Q: What does DD-RSH-CAM give for Na incorporated on the C sublattice in 4H-silicon carbide (on the 2b site with 4 Si neighbours at a mean 1.88 Å)?
A: The closest sodium–silicon distance, charge state 0 is 2.35 Å, the displacement of Na from the lattice site in charge state 0 is 0.94 Å, the closest sodium–carbon distance, charge state -1 is 2.35 Å and the displacement of Na from the lattice site in charge state -1 is 0.92 Å.

Q: What does DD-RSH-CAM give for Na on Si's site in diamond cubic Si [Fd-3m]?
A: The closest sodium–silicon distance, charge state +1 is 2.66 Å, the displacement of Na from the lattice site in charge state +1 is 0.91 Å, the closest sodium–silicon distance, charge state 0 is 2.67 Å, the displacement of Na from the lattice site in charge state 0 is 1.05 Å, the closest sodium–silicon distance, charge state -1 is 2.70 Å and the displacement of Na from the lattice site in charge state -1 is 1.11 Å.

Q: What does HSE06 hybrid DFT give for Na in an interstitial position in beta-molybdenum disilicide (remark: the guest may have taken a host atom's site; this charge state isn't settled)?
A: The closest sodium–silicon distance, charge state -1 is 2.30 Å.

Q: What does HSE06 hybrid DFT give for Na in an interstitial position in B20 ruthenium monosilicide (remark: the guest may have taken a host atom's site; this charge state isn't settled)?
A: The closest sodium–silicon distance, charge state -1 is 2.33 Å.